## Rb2CaZn2Se3S [Cm]
PBEsol results
mean electronic relative permittivity: 5.039
long-wavelength refractive index (mean over directions): 2.245

## Ag3Zn3Ga2 [No. 12], (010)-oriented surface, 5.1 Å thick layer
r2SCAN results
mean distance to the nearest neighbour: 2.610 Å
distance between the film's outermost nuclei: 3.312 Å
shortest distance between two atoms: 2.554 Å

## C15 TiCo2, iron incorporated on the cobalt sublattice (Fe(Co)), 1/16 substitution
PBEsol results
density of states within about 0.4 eV of the Fermi level: 1.386 states/eV per atom
spin polarisation near the Fermi level: -3.11 %
largest spin moment on one atom: 0.896 μB

## CaTlBr3, indium incorporated on the calcium sublattice (In(Ca)) in a sheet, 1/6 substitution
r2SCAN results
electron affinity: 4.29 eV

## Ti3W2Zn, (110)-oriented film, thickness ~9 Å, Zr replacing the outermost Ti atoms
PBEsol results
density of states within about 0.2 eV of the Fermi level: 1.062 states/eV per atom

## Mg3CdHgSeTe4 [No. 8]
PBEsol results
bulk modulus: 39 GPa

## ZrMoSeTe3 [No. 156], iodine incorporated on the tellurium sublattice (I(Te)) (site 3 of 3), 1/12 substitution
HSE03 results
density of states within about 0.4 eV of the Fermi level: 0.311 states/eV per atom

## La2Pt4PdGa3 [No. 21]
HSEsol results
density of states within about 0.4 eV of the Fermi level: 0.372 states/eV per atom

## TaMo2Si6 [No. 21]
r2SCAN results
lattice constant a: 4.677 Å
lattice constant b: 8.046 Å
lattice constant c: 6.534 Å

## Zn2Si33C35 [No. 146], dopants far apart
HISS results
remark: doubtful: it includes the strain energy of another functional's geometry
interaction energy of the pair (negative for attraction): 0.136 eV

## Nb2Rh5Pt5 [C2/m], (100) surface, 10.4 Å film
HISS results
density of states within about 0.2 eV of the Fermi level: 0.694 states/eV per atom

## RhPt5Pd4 [P4/mmm], (110) surface, 5.8 Å film
r2SCAN+SOC results
work function: 5.31 eV